| formula | symmetry | theory | V/N [Å³/atom] |
|---|---|---|---|
| RbLiCu2Te2 | P-3m1 | PBEsol | 23 |
| rock-salt YBi | Fm-3m | r²SCAN | 32 |
| GaInSe6Y2 | P-3m1, No. 164 | PBE | 30 |
| Nb2TiVO8 | Cmm2 | PET-OMat-S (machine-learned potential) | 12 |